DFT results

## ordered Sn0.125Si0.875 [R3]
LDA results
formation enthalpy: 0.16 eV per atom

## ordered WSe0.5Te1.5 [P-3m1]
PBE+D3(BJ) results
formation enthalpy: -0.17 eV per atom

## Ti4Ir5Ni [P4/mmm]
MACE-MPA-0 (machine-learned potential) results
formation enthalpy: -0.69 eV per atom

## ZnSc2Se2Te2 [C2]
PBEsol results
formation enthalpy: -0.92 eV per atom

## tetragonal tungstia [P4/nmm]
WC results
formation enthalpy: -2.23 eV per atom
measured: WO3 (yellow, P21/c): formation enthalpy = -840 kJ/mol, or -2.18 eV/atom (298 K)

## Sn2Ge5Pb [P3m1]
LDA results
remark: doubtful: it includes the strain energy of another functional's geometry
formation enthalpy: 0.17 eV per atom

## Ti2CO [P-6m2]
MS2 results
remark: doubtful: it includes the strain energy of another functional's geometry
formation enthalpy: -1.58 eV per atom

## BAl3N2P2 [Pm]
PET-OMat-S (machine-learned potential) results
formation enthalpy: -0.70 eV per atom

## Sc3InN4 [C2/m]
MACE-MPA-0 (machine-learned potential) results
formation enthalpy: -1.40 eV per atom

## ordered Na0.5Li2.5As [P3m1]
AM05 results
remark: doubtful: it includes the strain energy of another functional's geometry
formation enthalpy: -0.60 eV per atom

## MgIn2GeO6 [P-6m2]
rSCAN results
remark: doubtful: it includes the strain energy of another functional's geometry
formation enthalpy: -1.95 eV per atom

## Zr2Rh4AlPb [R-3m]
PBEsol results
formation enthalpy: -0.74 eV per atom

## NiSc2O4 [I4/mmm]
r2SCAN results
formation enthalpy: -2.63 eV per atom

## RuNb2N3 [P-62m]
PET-OMAD-S (machine-learned potential) results
formation enthalpy: -0.55 eV per atom

## Hf3NbTi2C6 [C2/m]
PBE results
formation enthalpy: -0.90 eV per atom

## Ba2RuCoO6 [P3m1]
PBE+U results
formation enthalpy: -2.19 eV per atom